tetragonal Ba2Ni4Ga3Sn (space group P-4m2) by r²SCAN → width of the energy range where the principal components of Re ε differ in sign 0.00 eV, avg. Im ε_inter for λ from 800 to 2500 nm 38